Computed values

[rev-vdW-DF2//r²SCAN+rVV10] bare Au(111), reaction SiH2Cl2 → SiH2Cl* + Cl* (dissociative adsorption), 1.16 nm² cell (remark: not checked against measurements): adsorption energy before reaction (negative if bound) = -0.37 eV, reaction energy ΔE, separated reactants → product = 0.12 eV